Simulation summary

Calculations on the (100) face of HfGeSe (space group P4/nmm) (3.7 Å film) with DFT-PBEsol (remark: doubtful) yield an electron work function of 4.50 eV. With DFT-PBEsol, we obtain for the (11-20) face of Ta₄Mo₃ (space group R3m) (11.3 Å film) an electron work function of 4.71 eV. With DFT-r2SCAN, we obtain for the (10-10) face of BaPdAg₂In₄ (space group R-3m) (5.4 Å film) an electron work function of 3.60 eV. Calculations on the (101) face of YScCu (space group P4/nmm) (11.1 Å film) with DFT-r2SCAN yield an electron work function of 2.79 eV. With r2SCAN+rVV10, we obtain for As substituting for S (site 2 of 3) in a sheet of Sn5S6Se4 (1 in 12) an electron work function of 6.36 eV. With DFT-r2SCAN, we obtain for the (11-20) face of PtNi₃Cu₂Al₄ (space group P3m1) (6.0 Å film) an electron work function of 4.69 eV. With DFT-r2SCAN, we obtain for the (110) face of CrMnAl₂ (space group P4mm) (6.1 Å film) an electron work function of 4.62 eV. With DFT-HSE06, we obtain for the (11-20) surface of ScHfN2 (space group R-3m) (9.5 Å film) an electron work function of 2.72 eV. Calculations on the (100) face of Ca₆ZnAl (space group I4/mmm) (5.3 Å film) with WC yield an electron work function of 1.88 eV. With DFT (LDA), we obtain for the (100) surface of CoGe2 (space group C2/m) (14.4 Å film) an electron work function of 4.52 eV. With HSEsol, we obtain for a (101) slab of Ti₄SiBi₂ (about 9 Å thick (on the ordered crystal's own axes), with Zr for the outermost Ti) an electron work function of 3.53 eV. Calculations on the (110) face of Rh₅Zn₄Si (space group P4/mmm) (8.3 Å film) with DFT-PBEsol yield an electron work function of 4.91 eV.